A pair made of a F substitutional on O and an Al substitutional on Zr in HZO (HfZrO4) [Pc] (polar orthorhombic, layer-by-layer Hf/Zr ordering on (001), defect charge 0, O site (nearest neighbors: 2 Zr at 2.04–2.16 Å, 1 Hf at 2.13 Å)) was studied in DFT-r2SCAN (remark: such values missed their lab check, which had only other elements; the frozen core may make Hf's shifts 10 to 20% too large), where its ΔEB(Hf 4f) w.r.t. perfect bulk (initial-state approx., 1 atom, 3.1 Å from defect center) equals 0.22 eV and its ΔEB(Hf 4f) w.r.t. perfect bulk (initial-state approx., 1 atom, 3.7 Å from defect center) equals -0.24 eV. Within DFT-r2SCAN, a Rh substitutional on Hf in monoclinic hafnia [P21/c] (net charge -3 e) (remark: such values missed their lab check, which had only other elements; the frozen core may make Hf's shifts 10 to 20% too large) is found to have a ΔEB(Hf 4f) w.r.t. perfect bulk (initial-state approx., 1 atom, 2.7 Å from defect center) of -0.75 eV, a ΔEB(Hf 4f) w.r.t. perfect bulk (initial-state approx., 1 atom, 3.0 Å from defect center) of -0.64 eV, an initial-state Hf 4f core-level binding-energy shift relative to the perfect crystal (single atom 3.5 Å from the defect center, lower value of the 2 inequivalent sites at that distance) of -0.74 eV, an initial-state Hf 4f core-level shift (CLS, binding-energy scale) from pristine bulk for one atom in the shell 3.5 Å from the defect center, higher in value of the shell's 2 site classes of -0.56 eV, an initial-state contribution to the Hf 4f XPS binding-energy shift from the pristine crystal, averaged over 2 atoms 3.6 Å from the defect centre of -0.73 eV and a ΔEB(Hf 4f) w.r.t. perfect bulk (initial-state approx., 1 atom, 4.1 Å from defect center) of -0.86 eV.